Simulation summary

Crystal	Space group	Case	measured	Theory	Remark	Surface energy σ [J/m2]
MnAsO3	R3m	(11-20) surface, 5.5 Å film	-	PBEsol	-	0.7
anti-NiAs-type NbN(10-10) surface	-	7.7 Å thick film	-	PBEsol	doubtful: it includes the strain energy of another functional's geometry	2.5
w-BN(10-10) surface	P6₃mc	4.4 Å thick film	-	PET-MAD-S 1.6 (machine-learned potential)	-	-0.3
theta-Al₂O₃(001) surface	-	5.5 Å thick film	Al2O3 (phase not stated): mean surface energy = 0.905 J/m² (polycrystal)	PBEsol	-	1.1
tetragonal NaCuSe(100) surface	P4/nmm	4.0 Å thick film	-	MACE-MPA-0 (machine-learned potential)	-	0.4
IrCoSi4	P4/mmm	(101) surface, 9.6 Å film	-	r2SCAN	doubtful: the cell's symmetry or starting geometry may have kept it from a lower structure	1.4
MoRu	P-6m2	(11-20) surface, 4.2 Å film	-	r2SCAN	doubtful: it includes the strain energy of another functional's geometry	2.7
α′-Ag3In	Pm-3m	(111) surface, 7.3 Å film	-	PBE+D3(BJ)	doubtful: it includes the strain energy of another functional's geometry	1.1
rhombohedral PbCdSeTe(11-20) surface	R3m	4.3 Å thick film	-	PET-OMat-S (machine-learned potential)	-	0.1
orthorhombic Ga₄AlP₅(100) surface	Imm2	7.8 Å thick film	-	LDA	doubtful: it includes the strain energy of another functional's geometry	1.0
CuO	P42/mmc	(101) surface, 10.3 Å film	-	PBEsol	-	1.0
orthorhombic TaNb₂CN₂(010) surface	Imm2	6.6 Å thick film	-	PBE	doubtful: it includes the strain energy of another functional's geometry	1.5
fcc Ca(110) surface	Fm-3m	9.6 Å thick film	-	MEAM (force field)	-	0.5
hexagonal LiRh(11-20) surface	P-6m2	5.3 Å thick film	-	PBE	doubtful: it includes the strain energy of another functional's geometry	1.6
rock salt ZrN(110) surface	Fm-3m	9.7 Å thick film	-	LDA	doubtful: it includes the strain energy of another functional's geometry	3.0
NiAs-type BiNi(10-10) surface	-	14.2 Å thick film	-	PBE	doubtful: it includes the strain energy of another functional's geometry	0.7
rhombohedral CdZn₄S₅(11-20) surface	R3m	3.8 Å thick film	-	PBEsol	-	0.4
orthorhombic Ni₂InSb(100) surface	Pmn2₁	5.7 Å thick film	-	PBE	-	1.1
body-centered cubic Au(111) surface	-	8.4 Å thick film	Au (Fm-3m): mean surface energy = 1.35 J/m² (solid-vapor)	WC	doubtful: it includes the strain energy of another functional's geometry	1.2
Pt2GeSi	P21/m	(010) surface, 7.3 Å film	-	PBEsol	doubtful: it includes the strain energy of another functional's geometry	1.5
monoclinic SrCu₂N₂(110) surface	P2/m	10.0 Å thick film	-	MACE-MPA-0 (machine-learned potential)	-	0.2
monoclinic GaAl₄As₅(010) surface	Cm	6.0 Å thick film	-	PBEsol	-	0.8
monoclinic Hg₂ZnSSe₂(010) surface	Cm	4.2 Å thick film	-	SevenNet-l3i5 (machine-learned potential)	-	0.1
monoclinic Ni₂GeSi(010) surface	P2₁/m	6.8 Å thick film	-	PW91	doubtful: it includes the strain energy of another functional's geometry	1.5